| Formula | Space group | System | Method | Remark | Result |
|---|---|---|---|---|---|
| La2Ni3CuAs4 | P-4m2 | Pt replacing Cu, sublattice concentration 1/4 | r²SCAN+rVV10 | - | average DOS within approximately ±0.4 eV of the Fermi level 0.395 states/eV per atom |
| W4Mo3 (110) surface | C2/m | 4.3 Å thick film | HSE06 | doubtful: it includes the strain energy of another functional's geometry | surface energy σ 3.6 J m-2 |
| Ta11Nb (010) surface | Cmmm | 7.0 Å thick film | optPBE-vdW | - | work function Φ 4.9 eV |
| Ti4Co | I4/m | - | BLYP | - | average DOS within approximately ±0.2 eV of the Fermi level 1.346 states/eV per atom |
| Ni4Au2Si7 (001) surface | C2/m | 7.5 Å thick film | LDA | - | average DOS within approximately ±0.2 eV of the Fermi level 0.482 states/eV per atom |
| HgPb2Br4 | C2/m | - | PBEsol | - | formation energy -0.8 eV/atom |
| LuNiAl2 (001) surface | Cmcm | 10.2 Å thick film | r²SCAN+rVV10 | - | surface energy σ 2.2 J m-2 |
| Pb3Sn2SeTe4 | Imm2 | (100) surface, 6.7 Å film | HSE06 | - | calculated electronic band gap 0.0 eV |